* IGZO (space group P2/m, monoclinic), tin-lithium pair (Sn_In–Li_Zn), cations ordered, In site, first shell of 6 O with mean distance 2.19 Å, m_tot = 1 μB at q = +1 and 0 μB at q = 0, metastable (not lowest-energy) state at q = +1: HISS + one-dimensional multiphonon theory with HSE06 coupling (remark: the pair isn't bound at some charges; other routes probably dominate; such values missed their lab check badly, and real capture can be far faster) electron trapping cross-section at 300 K, direct multiphonon mechanism, trap charge +1 before capture 1.3e-23 cm²
* single Sc atom inserted into an amorphous SiN:H network with 20 at.% H, total charge +1, sample mean over the set of cells: r²SCAN (remark: the glass is a bond-switching model; the guest binds to a flaw of the glass in some cells) Bader charge of Sc in the initial-state minimum before the hop 1.98 e, total magnetic moment in the initial state of migration 0.0 Bohr magnetons, nearest-neighbour distance of Sc in the initial state of migration 2.03 angstrom, strain energy of the glass in the initial state of migration 5.86 eV
* non-crystalline In–Ga–Zn oxide with [In]:[Ga]:[Zn] = 3:2:1, Zn atom (bonded to 4 O; 3.57 Å from the defect) at interstitial H (charge -1; as H on metal; nearest metals In at 1.8 Å, In at 2.2 Å, Ga at 3.0 Å, Zn at 3.6 Å and In at 3.7 Å): HSE06 on r²SCAN geometries (remark: such values missed their lab check; a learned potential made the glass; usually not the lowest form at this charge; includes a lasting rearrangement of the glass) C_Q(⁶⁷Zn) 21.1 MHz
* a-SiO2 terminated by OH at an areal density of 4.1 nm⁻², band of the Si-O stretch of O bonded to Ru and Si (one mode per cell) at the reacting site before the step O-H* + O-Ru(C5H5)* → (O)2Ru* + CpH (earlier: RuCp2 binds at O-H and loses Cp as CpH), 1.5 nm² supercell: r²SCAN+rVV10 (remark: one small patch, and a learned potential made the glass) average length of the bonds undergoing the stretching vibration 1.577 angstrom, longitudinal Cartesian force constant between the bonded atoms 35.1 eV/Å², contribution of the assigned motion to the band 71 %
* non-crystalline In–Ga–Zn oxide with [In]:[Ga]:[Zn] = 3:1:1, O atom (bonded to 2 In and 1 Zn; 1.97 Å from the defect) at interstitial H (charge +1; as a hydroxyl; nearest metals Ga at 2.4 Å, In at 2.6 Å, In at 2.7 Å, Zn at 2.8 Å and In at 3.0 Å): r²SCAN (remark: not checked against measurements; a learned potential made the glass; without the cell's charged background, about 0.2 eV higher per unit of positive charge; with the core hole its sign may differ) initial-state chemical shift of the O 1s binding energy from its mean in the defect-free film -0.14 eV, initial-state contribution to the O 1s binding energy shift, referenced to the same atom with no defect present 0.20 eV
* polar o-Hf0.5Zr0.5O2 with 12.5% of the cations replaced by Gd and 3.12% of the O sites left vacant as compensation, (001) thin film under +2% biaxial strain, one quasirandom Hf14Zr14Gd4O62 supercell: HSE06 on r²SCAN+rVV10 geometries (remark: not checked against measurements; 4f levels left out) calculated E_gap (counting any defect levels) 5.22 eV
* scission of the Sn-O bond of Sn(OH)3-OSn(OH)2CH3 by HF2⁻ in aqueous medium, with Sn(OH)3-OSn(OH)2CH3 a cluster model of a tin-oxo resist, 3 additional explicit water molecules, 1 M etchant, pathway in which the metal first binds the incoming group: PBE0-D3(BJ)/SMD//B3LYP-D4 (remark: this method missed its lab check; the metal has fewer neighbors than in many solids, so may react far more easily than its film; the metal may hold too few waters; ωB97M-V's barriers on metals are below measured ones; forms with a further bridge, which can be much lower, were left out) Gibbs free energy of activation ΔG‡ at 25 °C for the greatest climb from the reactants or any previously reached minimum 42.4 kJ mol⁻¹, per-bond log10 TST rate (rate in s⁻¹) for 1 M etchant at T = 25 °C 5.4
* the first transition state in the aqueous cleavage of the Si-N bond of Si(NHSiH3)2(OH)-NHSiH3 (a cluster model of silicon nitride) by HO2⁻ (keeping its O-O bond), 3 further explicit waters, etchant at 1 mol/L, associative path; at this point: Si-O forms: ωB97M-V/SMD//B3LYP-D4 bond order (Wiberg) of the Si–N linkage to the departing fragment 0.78, IAO atomic charge at the Si centre 1.74 e, IAO partial charge of the leaving nitrogen atom -1.17 e, Wiberg bond order of the Si–O bond being formed 0.20